Computed values

InCrO3 (Pnma), at 600 K
functional: r2SCAN+U
single-grain lattice thermal conductivity κl (a axis, 100 nm grain): 2.1 W/(m·K)
b-axis κph within one 100 nm crystallite: 1.9 W/(m·K)
κL ∥ c (within one 100 nm grain): 1.8 W/(m·K)

monoclinic UCd2O5 (C2/c), holes
functional: r2SCAN with spin–orbit coupling
Seebeck coefficient (1e+18 cm⁻³ doping, 600 K): 745 uV/K
Seebeck coefficient (1e+19 cm⁻³ doping, 600 K): 547 uV/K
Seebeck coefficient (1e+20 cm⁻³ doping, 600 K): 348 uV/K
Seebeck coefficient (1e+21 cm⁻³ doping, 600 K): 149 uV/K